{"compound": "L12 Rh3Sc", "method": "PET-OMat-S (machine-learned potential)", "remark": "without LO-TO splitting", "maximum zone-center phonon frequency (no LO-TO splitting) [cm⁻¹]": 239}
{"compound": "SnAgPd2", "space_group": "Fm-3m, No. 225", "method": "LDA", "average DOS within approximately ±0.2 eV of the Fermi level [states/eV per atom]": 0.396, "Fermi-surface average of vF [10⁵ m/s]": 9.102}
{"compound": "AlInSb2", "space_group": "P-4m2, No. 115", "system": "(001) in-plane biaxial strain of -1%", "method": "PBEsol+SOC", "total energy per atom referenced to zero strain [meV atom⁻¹]": 1.388, "mean in-plane stress σ∥ (positive = tensile) [GPa]": -0.706}
{"compound": "SnO2 (tin(IV) oxide)", "space_group": "P1, No. 1", "experiment": "SnO2 (rutile, P42/mnm): band gap = 3.59 eV", "method": "HSE", "calculated energy gap [eV]": 4.08}
{"compound": "Ba2Sr2Bi2O", "space_group": "I4/mmm", "method": "PBEsol+D3", "me* [m₀]": 0.15}
{"compound": "GaPd2Pt", "space_group": "P4/mmm, No. 123", "method": "HSE", "lowest zone-center optical phonon frequency (negative if imaginary) [cm⁻¹]": 96.16}
{"compound": "BiGaCo2O6", "space_group": "R3, No. 146", "method": "PBEsol+U+SOC", "remark": "not the ground state", "average DOS within approximately ±0.2 eV of the Fermi level [states/eV per atom]": 0.512, "largest on-site spin moment [μB]": 2.652, "largest magnitude of the atomic orbital moment μL [μB]": 0.155}
{"compound": "Ca2Y4SO7", "space_group": "R3m", "method": "r²SCAN", "V/N [Å3/atom]": 16.7}